Simulation summary

Within r2SCAN meta-GGA, La2NiRh2Si3 (lanthanum nickel rhodium silicide) (Amm2) is found to have a heat of formation of -1.00 eV/atom.
Within r2SCAN meta-GGA, ScOsB2 (scandium osmium boride) (Pnma) is found to have an average Bader volume per Sc atom of 9.7 Å^3, an average Bader volume per Os atom of 18.1 Å^3 and an average Bader volume per B atom of 8.7 Å^3.
Within HSE06 hybrid DFT, K6Fe3Br14 (potassium iron bromide) (P1) is found to have a calculated band-gap energy of 1.42 eV.
Within HSE06 hybrid DFT, K2IrCl4F2 (I4/mmm) is found to have a maximum absolute local magnetic moment on Ir (atomic-sphere integration) of 0.52 μ_B.
lacunar spinel AlV4S8 (F-43m) was studied in r2SCAN meta-GGA, where its number of 3p electrons per aluminum atom in filled states equals 1.6, its number of 3d electrons per vanadium atom in filled states equals 3.7, its barycentre of the filled part of the V 3d band referenced to the Fermi energy equals -2.79 eV, its number of 3p electrons per sulfur atom in filled states equals 4.6 and its barycentre of the filled part of the S 3p band referenced to the Fermi energy equals -3.95 eV.
MgFeRu4Ga2 (P4/mmm) was studied in r2SCAN meta-GGA, where its calculated band-gap energy equals 0.00 eV.
Within HSE06 hybrid DFT, Li2Mn3O7 (lithium manganese oxide) (P-1) is found to have a calculated band-gap energy of 3.44 eV.
ordered TiGa1.5Al1.5 (Pmmm) was studied in r2SCAN meta-GGA, where its interband ε2 at 3 eV equals 17 and its interband ε2 at 5 eV equals 18.